Computed values

PBE run on EuMoN2 (#166) finished: shear modulus = 122 GPa, Young's modulus = 307 GPa
PBE run on MgTi2B2N2 (#166) finished: shear modulus = 171 GPa, Young's modulus = 406 GPa
PBE run on ZrTi2Nb6 (#164) finished: shear modulus = 36 GPa, Young's modulus = 98 GPa
r2SCAN run on Ta2VCoB4 (#38) finished: shear modulus = 191.9 GPa, Young's modulus = 467 GPa
PBE run on LaCo4B4 (P42/n) finished: shear modulus = 110.5 GPa, Young's modulus = 281 GPa
PBE run on LiNi2Ga (#139) finished: shear modulus = 56 GPa, Young's modulus = 146 GPa
PBE run on TiTaCo (#70) finished: shear modulus = 41 GPa, Young's modulus = 114 GPa
r2SCAN run on Be3Ti2N4 (#194) finished: shear modulus = 186 GPa, Young's modulus = 449 GPa